am-HfO2 with 6.7 F per nm² of surface, top Hf atom (originally bonded to 5 F and 1 O) carrying 3 C2H5 (the surface has 3 F fewer), simulation cell with a 1.19 nm² cross-section parallel to the surface | r2SCAN+rVV10 (remark: one patch of a glass that a learned potential made; the surface is metastable, as it has a lower form) | Bader partial charge on the hafnium atom 2.52 e | net Bader charge of all ligands -1.68 e | displacement of the Hf atom toward the vacuum -0.04 Å | shortest Hf–surface bond length 1.96 Å | number of unbroken bonds between the Hf atom and the surface 3
(100) surface of HfF4, top Hf atom (originally bonded to 6 F) carrying 2 CH3COO (the surface has 2 F fewer), simulation cell with a 1.52 nm² cross-section parallel to the surface | r2SCAN+rVV10 | Bader partial charge on the hafnium atom 2.92 e | net Bader charge of all ligands -1.27 e | displacement of the Hf atom toward the vacuum -0.05 Å | shortest Hf–surface bond length 2.03 Å | number of unbroken bonds between the Hf atom and the surface 5
fluorinated monoclinic HfO2(-111) surface at a F coverage of 18.3 nm⁻², top Hf atom (originally bonded to already come out onto the surface, 6.3 Å from its site, and has 6 F) carrying 2 py (py = pyridine), surface: rebuilt, cell area: 1.31 nm² | r2SCAN+rVV10 (remark: crowded by its periodic images; the surface has many rebuilt forms, and lower ones may exist; the surface is metastable, as it has a lower form) | Bader partial charge on the hafnium atom 2.81 e | net Bader charge of all ligands 0.33 e | displacement of the Hf atom toward the vacuum -0.19 Å | shortest Hf–surface bond length 2.11 Å | number of unbroken bonds between the Hf atom and the surface 3